wurtzite polymorph of AlN with 4.17 vacancies per 100 cation sites charge-balanced by 4.17 vacancies per 100 N sites, stress-free, Al46N46 cell / LDA / √(C33^D/ρ) 10.09 km s⁻¹
P21/c monoclinic phase of ZrO₂ with Ce dopants occupying 6.25% of cation sites, clamped to the polar phase's (001) plane at -3% biaxial strain, in its own lowest orientation, one quasi-random Zr30Ce2O64 cell / PBEsol (remark: not checked against measurements; the monoclinic phase is strongly distorted) / minimum pseudocubic lattice parameter 4.925 Å / pseudocubic lattice parameter bpc, with apc ≤ bpc ≤ cpc 5.115 Å / max(apc, bpc, cpc) 5.475 Å
gas-phase reaction IrCp(CO)(PMe3) → IrCp(CO) + PMe3 / PBE0-D3(BJ) / Ir-P bond distance to the departing ligand in the reactant complex 2.219 Å / total Wiberg-Mayer bond order to the leaving ligand 0.76 / relaxed force constant of the bond that breaks 272 N/m / net charge on the dissociating ligand in the undissociated reactant from Bader analysis 0.36 e / electronic dissociation energy to unrelaxed fragments 330 kJ mol⁻¹
V_O with added H near the a-Al₂O₃/a-InGaZnO₄ interface, 1.6 Å into the amorphous InGaZnO4 from interface 2 / r2SCAN (remark: one site in one model; includes a wider rearrangement of the stack; a lower structure may be missing; the passivant doesn't stay bonded at the defect; an unsure charge correction; its depth differs with its charge; not checked against measurements) / detachment energy of hydrogen as a free atom when the Fermi level lies at the valence band edge of amorphous InGaZnO₄ 4.51 eV / binding energy of H relative to a free H atom (positive if bound), Fermi level at midgap of amorphous InGaZnO₄ 3.75 eV / E_bind of H (isolated-atom reference, positive = stable against loss of the atom), EF at the amorphous InGaZnO₄ CBM 3.00 eV
reaction Hf(HN(CH3)2)(N(CH3)2)N* → Hf(N(CH3)2)N* + HN(CH3)2* on Hf/N-terminated HfN(100) / rev-vdW-DF2 (remark: this method missed its lab check; the program warned about an electronic state) / activation energy from the adsorbed reactant 0.66 eV
one Nb atom on free-standing monolayer 1H-MoS2 with two S vacancies, one in each face and as close as they can be, where it lands / r²SCAN+rVV10 (remark: this method missed its lab check) / atom-to-midplane distance of the sheet 1.78 Å
intermediate of the gas-phase oxygen transfer Co(CO)3 + N2O → CoO(CO)3 + N2, doublet, with both the old and the new bonds / ωB97M-V//ωB97X-D3(BJ) (remark: not checked against measurements; spin-contaminated) / enthalpy change from the free reactants at 298 K 24.1 kJ mol⁻¹
gas-phase reaction AsH2(SH) → AsH2 + SH / ωB97M(2)//PBE0-D3(BJ) (remark: not checked against measurements) / bond-breaking enthalpy at 298 K 255.8 kJ mol⁻¹
TiN (100), bare, reaction Zr(NMe2)4 → C8H23N4Zr* + H* (by C-H scission, on the surface's metal atoms; Zr(NMe2)4 = tetrakis(dimethylamido)zirconium), 1.16 nm² cell / rev-vdW-DF2//r²SCAN+rVV10 (remark: r2SCAN+rVV10 missed its lab check on barriers; crowded by its periodic images) / barrier height measured from the adsorbed state 0.95 eV / ETS relative to the separated reactants -1.72 eV
amorphous ternary oxide containing indium and zinc in a mole ratio of 1 to 3, Zn atom (bonded to 5 O at 1.94 to 2.47 Å), defect-free, quenched sample 3 / LAK on r²SCAN geometries (remark: such values missed their lab check; a learned potential made the glass) / ⁶⁷Zn quadrupole coupling constant (C_Q) -15.7 MHz
alpha-quartz SiO₂, Si-site Au (AuSi), charge -2, spin 1/2, about C1 symmetry, nucleus: O with 1 Si at 1.56 Å and 1 Au at 2.22 Å, 2.22 Å from the atom with the most spin / HSE06 (remark: the sign means little, as η is near 1) / ¹⁷O quadrupolar coupling constant CQ -4.05 MHz / electric field gradient asymmetry parameter 0.92
gas-phase reaction InF2Cl → InFCl + F / a collision-limit estimate on ωB97M-V//PBE0-D3(BJ) (remark: not checked against measurements) / log10 of an upper bound on the high-pressure rate constant in s⁻¹ at 200 °C -30.6 / log10 of an upper bound on the high-pressure rate constant in s⁻¹ at 300 °C -22.2 / log10 of an upper bound on the high-pressure rate constant in s⁻¹ at 400 °C -16.4
cobalt at the coincidence-lattice interface between Cu(111) and the N-terminated (0001̄) face of wurtzite-structure AlN, most stable site, one solute atom per 0.72 nm², matched at 13:9 surface cells, rotated by 13.9°, AlN strained by -2.2% and -2.2% / r2SCAN (remark: an idealized interface, with no sites tried inside the AlN) / d_min(Co-N) at the Co solute 2.31 Å / d_min(Co-Cu) at the Co solute 2.46 Å / d_min(Co-Al) at the Co solute 2.80 Å / Bader charge of the Co solute 0.57 e / magnetic moment of the Co solute (Hirshfeld) 2.00 μ_B / site volume of the Co solute from Voronoi tessellation 12.9 Å³
wurtzite GaN with Mg on 25% of the cation sites and Ge on 25% of the cation sites, stress-free, one quasi-random Ga24Mg12Ge12N48 cell / r²SCAN+rVV10 / effective coordination number of N 3.8 / average bond length of N 1.940 Å
surface reaction Mo(cyclo[C(CHCH₃)CHCHCHCH])_ads → Mo_ads + cyclo[C(CHCH₃)CHCHCHCH]_ads on Mo(110) / harmonic transition-state theory on r²SCAN+rVV10//rev-vdW-DF2 (remark: the same calculation in rev-vdW-DF2 missed its lab check on barriers; the barrier may be far too high, as the path may not begin at the reactant's lowest pose) / log10 of the forward rate constant in s⁻¹ at 200 °C 7.4 / log10 of the forward rate constant in s⁻¹ at 300 °C 8.4 / log10 of the forward rate constant in s⁻¹ at 400 °C 9.1 / log10 of the reverse rate constant in s⁻¹ at 300 °C, per site at unit coverages 8.1
aqueous half-reaction [SeO4]²⁻ + 2 H⁺ + 2 e⁻ ⇌ [SeO3]²⁻ + H2O / DLPNO-CCSD(T)/CBS//B3LYP-D4 plus ωB97M-V/SMD solvation with no outer waters (remark: the same calculation in ωB97M-V/SMD missed its lab check; the method's mean absolute error on like measurements is 0.29 V) / standard electrode potential relative to the standard hydrogen electrode (SHE) 0.70 V